Formula	Space group	Theory	Mean distance from the Hf site to its 5 nearest neighbours [Å]
NaBiHf₂O₆	#12	HSE	2.040